InGa3As3Sb in R3m, Sn substituting for Ga (site 1 of 3), 1 in 12; r2SCAN; lattice constant a: 4.202 Å; lattice constant c: 41.27 Å; mean distance from the doped site to its 4 nearest neighbours: 2.713 Å; change in volume per atom: 2.350 %
V2W4CN5 in P3m1, point defect S_N (site 5 of 5), with 5% sulfur; r2SCAN; lattice constant a: 2.827 Å; mean distance from the doped site to its 6 nearest neighbours: 2.518 Å